Crystal  Case  Theory  Remark  Transition level above valence band of amorphous Hf0.5Zr0.5O2 (0/-2) [eV]
interstitial-type O defect near the boundary of non-crystalline Hf0.5Zr0.5O2 on non-crystalline SiO2  located 4.0 Å from interface 1 within a-Hf0.5Zr0.5O2, at q = +2 bonded to 3 Hf + 1 O, at q = -2 bonded to 1 Hf + 1 Si  r²SCAN  one site in one model; the glass itself may hold the carrier; includes a wider rearrangement of the stack; the defect moves or rebonds away from this site; not converged with the cell's size; its depth differs with its charge; the same calculation in HSE06 missed its lab check  0.65